Simulation summary

Calculations on Mo2GeSiAs2 (Cm) with DFT-r2SCAN yield a mass per unit volume of 7.40 g/cc, a signed distance to the hull of all other phases (positive above) of 103 meV per atom, a cohesive energy of 4.45 eV/atom and a D(E_F) of 0.11 per eV per atom.
Calculations on triclinic In2Te4S (P-1) with r²SCAN+rVV10 yield a mass per unit volume of 5.55 g/cc, a signed distance to the hull of all other phases (positive above) of 35 meV per atom and a cohesive energy of 2.99 eV/atom.
With DFT-r2SCAN, we obtain for tetragonal BiSnIr2TaHf (P-4m2) a mass per unit volume of 14.21 g/cc, a signed distance to the hull of all other phases (positive above) of 18 meV per atom and a cohesive energy of 6.33 eV/atom.
With DFT-r2SCAN, we obtain for VO (Pmmn) a mass per unit volume of 5.72 g/cc, a signed distance to the hull of all other phases (positive above) of 35 meV per atom and a cohesive energy of 5.98 eV/atom. Experiment gives VO (Fm-3m) a density of 5.76 g/cm³ (288 to 298 K). Experiment gives VO (cubic, Fm-3m) a cohesive energy of 6.1555 eV per atom (0 K).
With DFT-r2SCAN, we obtain for Ta6AuIn (F4132) a mass per unit volume of 16.03 g/cc, a cohesive energy of 6.69 eV/atom and a D(E_F) of 1.232 per eV per atom.
Calculations on LuCuO2 (R-3m) with DFT-r2SCAN yield a mass per unit volume of 7.76 g/cc, a signed distance to the hull of all other phases (positive above) of 31 meV per atom and a cohesive energy of 6.05 eV/atom.
With r²SCAN+U, we obtain for orthorhombic Mo2MgO5 (Cmcm) a mass per unit volume of 4.89 g/cc and a signed distance to the hull of all other phases (positive above) of 95 meV per atom.
With DFT-r2SCAN, we obtain for half-Heusler PtLuSb (F-43m) a mass per unit volume of 11.93 g/cc, a signed distance to the hull of all other phases (positive above) of -215 meV per atom and a cohesive energy of 5.50 eV/atom.
Calculations on tetragonal Th4GeTeSe2 (P4/mmm) with r²SCAN+rVV10 yield a mass per unit volume of 9.57 g/cc, a signed distance to the hull of all other phases (positive above) of 75 meV per atom, a cohesive energy of 6.06 eV/atom and a D(E_F) of 0.68 per eV per atom.
With r²SCAN+rVV10, we obtain for orthorhombic BiAc2O2 (Cmce) a mass per unit volume of 8.94 g/cc, a signed distance to the hull of all other phases (positive above) of -111 meV per atom and a cohesive energy of 6.08 eV/atom.
With DFT-r2SCAN, we obtain for ScCuAl4 (I4/mmm) a mass per unit volume of 3.82 g/cc, a signed distance to the hull of all other phases (positive above) of 34 meV per atom, a cohesive energy of 4.10 eV/atom and a D(E_F) of 0.28 per eV per atom.
Calculations on trigonal ordered Ga0.5Al0.5Sb (P3m1) with r²SCAN+rVV10 yield a mass per unit volume of 4.90 g/cc, a signed distance to the hull of all other phases (positive above) of 0 meV per atom and a cohesive energy of 3.30 eV/atom.
Calculations on tetragonal CuTeCl5 (P4/n) with r²SCAN+U+rVV10 yield a mass per unit volume of 3.48 g/cc and a signed distance to the hull of all other phases (positive above) of 34 meV per atom.
With DFT-r2SCAN, we obtain for trigonal Ru2CaO6 (P-31m) a mass per unit volume of 4.93 g/cc, a signed distance to the hull of all other phases (positive above) of -43 meV per atom and a cohesive energy of 5.18 eV/atom.
Calculations on orthorhombic Fe3O5 (Cmcm) with DFT-r2SCAN yield a mass per unit volume of 4.67 g/cc, a signed distance to the hull of all other phases (positive above) of 44 meV per atom and a cohesive energy of 5.07 eV/atom.
Calculations on tetragonal Bi2YBa4SbO12 (P4/mmm) with DFT-r2SCAN yield a mass per unit volume of 7.18 g/cc, a signed distance to the hull of all other phases (positive above) of 23 meV per atom and a cohesive energy of 5.12 eV/atom.
With r²SCAN+rVV10, we obtain for orthorhombic MgKBr3 (Pnma) a mass per unit volume of 3.57 g/cc, a signed distance to the hull of all other phases (positive above) of 26 meV per atom and a cohesive energy of 3.25 eV/atom.
Calculations on tetragonal PdSr3H4O (P4/mmm) with r²SCAN+rVV10 yield a mass per unit volume of 4.96 g/cc, a signed distance to the hull of all other phases (positive above) of 161 meV per atom, a cohesive energy of 3.52 eV/atom and a D(E_F) of 0.41 per eV per atom.
Calculations on hexagonal AlLiSi3C4 (P63mc) with DFT-r2SCAN yield a mass per unit volume of 3.04 g/cc and a cohesive energy of 5.65 eV/atom.
With r²SCAN+rVV10, we obtain for rhombohedral MgGe2Sb2Se2 (R-3m) a mass per unit volume of 4.95 g/cc, a signed distance to the hull of all other phases (positive above) of 70 meV per atom and a cohesive energy of 3.42 eV/atom.
Calculations on orthorhombic NiCs3O3 (Pbca) with r²SCAN+U yield a mass per unit volume of 5.20 g/cc and a signed distance to the hull of all other phases (positive above) of 25 meV per atom.
Calculations on Ti2VWC4 (P2/m) with DFT-r2SCAN yield a mass per unit volume of 7.98 g/cc, a signed distance to the hull of all other phases (positive above) of 60 meV per atom, a cohesive energy of 7.21 eV/atom and a D(E_F) of 0.40 per eV per atom.
With DFT-r2SCAN, we obtain for cubic GaMg3N (Pm-3m) a mass per unit volume of 3.38 g/cc, a signed distance to the hull of all other phases (positive above) of 91 meV per atom, a cohesive energy of 3.01 eV/atom and a D(E_F) of 0.27 per eV per atom.
Calculations on monoclinic BiSe2 (C2/m) with r²SCAN+rVV10 yield a mass per unit volume of 7.30 g/cc, a signed distance to the hull of all other phases (positive above) of 15 meV per atom and a cohesive energy of 3.00 eV/atom.